Simulation summary

When the gas-phase dissociation Zr(OMe)4(OMe2)⁺ → Zr(OMe)3(OMe2) + OCH3⁺ (rearranged) is calculated with ωB97M-V//ωB97X-D3(BJ) (remark: not checked against measurements), the dissociation energy at 0 K is 3.92 eV. When a freestanding 1.19-nm-thick (111)-oriented thin film of Ag (Fm3̄m) (5 atomic layers thick, top surface covered by an ordered oxygen overlayer at 6.9 atoms nm⁻², T = 300 K, current ∥ [12̄1]) is calculated with RPBE on rescaled r²SCAN geometries (remark: not checked against measurements), the ballistic conductance per width (Fermi level shifted by -0.2 eV) is 8.84 G₀/nm, the ballistic conductance per width (Fermi level shifted by -0.1 eV) is 9.62 G₀/nm, the ballistic conductance per width (Fermi level shifted by +0.1 eV) is 10.4 G₀/nm and the ballistic conductance per width (Fermi level shifted by +0.2 eV) is 10.4 G₀/nm. We ran r²SCAN+rVV10 with HSE06 band edges + a polaron self-interaction correction on Ba_{Zn} in ordered Mg₀.₅Zn₀.₅Se (P4̄m2) (ordered phase of the alloy) (remark: such peaks were too low in GaN) and found that its emission peak if radiative (electron capture at charge +1) is 2.22 eV. We ran PW6B95-D3(BJ)//ωB97X-D3(BJ) on the gas-phase reaction between Ga(CH₃)₃ and atomic F yielding Ga(CH₂)(CH₃)₂ and HF by abstraction and found that its reaction enthalpy at 298 K is -144.8 kJ/mol. We ran r²SCAN+rVV10//rev-vdW-DF2 on Al(CH₃)₂Cl* → Al(CH₃)Cl* + CH₃* on acac-precovered (2.4 nm⁻²) Al/Ni-terminated NiAl(110) (1.64 nm² cell, acac: acetylacetonate) (remark: the same calculation in rev-vdW-DF2 missed its lab check on clean surfaces' barriers; the saddle has no imaginary mode on a rigid slab; the clean surface's cell may differ in width) and found that its energy of the transition state less that on the clean surface, both relative to the gas is 0.30 eV. When the etch step (*Ge)(*GeH)2Ge• + ClF3(g) → (*Ge)(*GeH)2GeF + ClF2(g) (the dangling bond taking F from ClF3) on Ge(110) surface with each topmost Ge atom bonded to one H atom (1.36 nm² supercell) is calculated with HSE06-D3(BJ)//r²SCAN+rVV10 (remark: not checked against measurements; other bonds change too), the reaction energy (from the separated reactants to the adsorbed products, before desorption) is -4.84 eV. We ran LAK on r²SCAN geometries on an O atom (bonded to 3 In; 2.97 Å from the defect) at an O vacancy holding one H (charge +1; as H on metal; the missing O was bonded to 2 In and 2 Ga; nearest metals Ga at 2.1 Å, In at 2.2 Å, Ga at 2.4 Å, In at 2.9 Å and In at 3.4 Å) in a-In-Ga-O (cation ratio In:Ga = 1:1) (remark: such values missed their lab check; a learned potential made the glass; the structure isn't a minimum in HSE06) and found that its quadrupole coupling C_Q of ¹⁷O is 3.68 MHz. We ran r²SCAN on HSE06 geometries on the Crᵢ–Sn_{Si} pair in diamond cubic Si (Fd3̄m) (charge +1, spin 5/2, about C2v symmetry, nucleus: Si with 4 Si at 2.34 to 2.36 Å, 4.54 Å from the atom with the most spin, mean of 4 alike) (remark: the isotropic part lacks core polarization) and found that its isotropic ²⁹Si hyperfine coupling a is -3.17 MHz and its axial ²⁹Si hyperfine coupling b (A∥ = a + 2b) is -0.20 MHz. We ran rev-vdW-DF2 on the reaction Al(acac)I* → Al(acac)* + I* on Al-terminated Ni2Al3(10-11) (acac: acetylacetonate) (remark: the saddle is mainly another motion than the bond's breaking) and found that its Al-I distance in the transition state (breaking bond) is 2.65 Å, its magnitude of the transition state's imaginary frequency (rigid slab) is 15 cm-1, its net Bader charge on the adsorbate in the transition state is -1.95 e and its zero-point correction to the forward barrier is 0.02 eV. When the third transition state (TS3) in the mechanism by which H₃PO₄ breaks the Y–O bond of YCl₂(H₂O)-OY(OH)₂(H₂O) (a cluster representing Y₂O₃) in water (3 further explicit waters, etchant at 1 mol/L, a path on which the metal first binds the new group; at this point: H transfer) is calculated with ωB97M-V/SMD//B3LYP-D4, the Y-O Wiberg bond order (bond to the leaving group) is 0.27, the intrinsic atomic orbital charge on the central Y is 1.18 e and the intrinsic atomic orbital charge on the leaving O is -0.74 e. We ran ωB97M-V/SMD//B3LYP-D4 on H₃PO₄ attack on a Ge(OGeH₃)(OH)₂-OGeH₃ cluster representing GeO₂ with Ge–O bond rupture in aqueous medium (3 additional explicit water molecules, 1 M etchant, associative mechanism) (remark: this method missed its lab check) and found that its Gibbs energy barrier at 25 °C (largest rise from the reactants or any minimum reached first) is 30.1 kJ/mol, its log10 of the Eyring rate per bond in s⁻¹ (25 °C, 1 mol/L of etchant) is 7.5 and its log10 of the second-order Eyring rate constant per bond in L mol⁻¹ s⁻¹ (25 °C, dilute limit) is 7.5. We ran HSE06 on Ga on In's site next to Mo on In's site in bixbyite In2O3 (Ia-3) (charge +1, spin 1, on the In site with 6 O at a mean 2.18 Å and the In site with 6 O at a mean 2.19 Å, about C1 symmetry, nucleus: In with 6 O at 2.16 to 2.27 Å, 3.38 Å from the atom with the most spin) (remark: the isotropic part lacks core polarization) and found that its principal ¹¹⁵In hyperfine value (smallest in size) is 110 MHz, its principal ¹¹⁵In hyperfine value (middle in size) is 110 MHz and its principal ¹¹⁵In hyperfine value (largest in size) is 115 MHz.